DFT results

[PBEsol + Landauer transport] chlorine-containing Σ = 5 (001) twist boundary in face-centred cubic Cu, substituted for Cu, areal solute concentration 1.56 atoms/nm² (remark: the same calculation in r2SCAN missed its lab check on pure metals' clean boundaries; may not be converged): solute-induced increase in specific grain boundary resistance = 0.162 fΩ m², ASR (area-specific resistance) = 0.322 fΩ m², average probability of electron reflection = 26.3 %, ballistic Landauer conductance per unit area = 0.8180 ×10¹⁵ S/m²
[PBEsol + Landauer transport] W at the (21-31) twin GB in Ru (hcp), substituted for Ru, areal solute concentration 3.21 atoms/nm² (remark: the same calculation in r2SCAN missed its lab check on pure metals' clean boundaries; may not be converged): solute-induced increase in specific grain boundary resistance = 0.072 fΩ m², ASR (area-specific resistance) = 0.839 fΩ m², average probability of electron reflection = 55.8 %, ballistic Landauer conductance per unit area = 0.6654 ×10¹⁵ S/m²